r2SCAN run on NiSi2 [Fm-3m], Ti dissolved, rich limits set by the pure elements or spontaneous vacancies, ignoring other compounds (remark: this method missed its lab check; this route is in doubt) finished: equilibrium activation energy of diffusion by Ni vacancies, from its most stable site (Ni-rich) = 5.54 eV, equilibrium activation energy of diffusion by Ni vacancies, from its most stable site (Si-rich) = 4.69 eV
PBEsol on r2SCAN geometries run on Ni2Si [Pnma], In dissolved, rich limits set by the pure elements or spontaneous vacancies, ignoring other compounds (remark: the same calculation in r2SCAN missed its lab check) finished: equilibrium activation energy of diffusion by Ni vacancies, from its most stable site (Ni-rich) = 5.26 eV, equilibrium activation energy of diffusion by Ni vacancies, from its most stable site (Si-rich) = 1.51 eV